DFT results

| compound | symmetry | system | theory | remark | result |
|---|---|---|---|---|---|
| InZn | Pmmn, no. 59 | on the lattice of InSn | r2SCAN meta-GGA | doubtful: it relaxed to a cell whose proportions differ from the given one's by over 8% | density of states within about 0.2 eV of the Fermi level 0.464 states/eV per atom; mean Fermi velocity 10.72 10⁵ m/s; Drude plasma energy (mean over directions) 8.953 eV; resistivity times mean free path, ρλ (mean over directions) 8.475 10⁻¹⁶ Ω m² |
| Na6OTe2 | Fm-3m, no. 225 | - | MACE-MPA-0 (machine-learned potential) | - | longitudinal speed of sound in a polycrystal 3.776 km/s; transverse speed of sound in a polycrystal 2.170 km/s; elastic Debye temperature 245.0 K |
| MgCd3SeTe3 | Pmm2, no. 25 | - | PET-MAD-S 1.6 (machine-learned potential) | - | lowest optical phonon at the zone centre (negative if imaginary) 30.28 cm⁻¹ |
| Mg2TaAlB8 | P6/mmm, no. 191 | - | HSE06 hybrid DFT | - | volume 9 Å³/atom |